First-principles data

compound & space group & system & theory & IP [eV] \\
\hline
monoclinic strontium diphosphate & C2/m, #12 & (110) facet, 11.4 Å film & r2SCAN meta-GGA & 5.89 \\
Pb5STe4 & C2/m & (110) surface, 8.5 Å film & DFT-LDA & 4.85 \\
orthorhombic Ba2SrS3 (barium strontium sulfide) & Immm, #71 & (010) facet, 9.3 Å film & DFT-LDA & 4.53 \\
monoclinic InRhF6 (indium rhodium fluoride) & C2/m, #12 & isolated sheet, 2 layers & r²SCAN+D3(BJ) & 7.69 \\
monoclinic PbAl2TiO6 (lead aluminum titanium oxide) & C2/c, #15 & (001) facet, 11.1 Å film & DFT (PBEsol) & 6.16 \\
orthorhombic BeCd2O3 (beryllium cadmium oxide) & Cmc21, #36 & (110) facet, 10.0 Å film & r²SCAN+D3(BJ)-ATM & 5.43 \\
monoclinic Zn2SeTe & Cm, #8 & (010) facet, 4.1 Å film & DFT (PBEsol) & 5.56 \\
rhombohedral Al2In2BAs5 & R3m, #160 & (11-20) facet, 8.0 Å film & r2SCAN meta-GGA & 5.23 \\
monoclinic Zn3SeTe2 & Cc, #9 & (010) facet, 12.6 Å film & DFT-LDA & 5.35 \\
tetragonal Ra2ZrO4 (radium zirconium oxide) & I4/mmm, #139 & (100) facet, 10.5 Å film & DFT (PBEsol) & 3.56 \\
rhombohedral Ge5SSe3Te & R3m, #160 & (11-20) facet, 4.0 Å film & HISS & 5.52 \\
monoclinic Ge2STe & P21/m, #11 & (110) facet, 13.1 Å film & HSE06 hybrid DFT & 5.14 \\